{"compound": "Co1 Mn2 N1 Pt1", "space_group": "P4/mmm, #123", "method": "r2SCAN meta-GGA", "states at the Fermi level [per eV per atom]": 0.37}
{"compound": "Ga3 Sc5 Y1", "space_group": "P6_3/mcm, #193", "method": "r2SCAN meta-GGA", "states at the Fermi level [per eV per atom]": 0.85}
{"compound": "Fe5 Ni1", "space_group": "Cmmm, #65", "method": "r2SCAN meta-GGA", "states at the Fermi level [per eV per atom]": 0.52}
{"compound": "Ag1 Ba2 Bi3", "space_group": "Pmm2, #25", "method": "r²SCAN+rVV10", "states at the Fermi level [per eV per atom]": 0.34}
{"compound": "Ag3 As2 Ba1", "space_group": "C2/m, #12", "method": "r2SCAN meta-GGA", "states at the Fermi level [per eV per atom]": 0.22}
{"compound": "Fe2 Gd1 Ge1 P1", "space_group": "I4mm, #107", "method": "r2SCAN meta-GGA", "states at the Fermi level [per eV per atom]": 0.36}
{"compound": "Co2 Sc6 Te1", "space_group": "Immm, #71", "method": "r2SCAN meta-GGA", "states at the Fermi level [per eV per atom]": 0.68}
{"compound": "Cr4 Ru1 Ta5", "space_group": "P4/mmm, #123", "method": "r2SCAN meta-GGA", "states at the Fermi level [per eV per atom]": 0.58}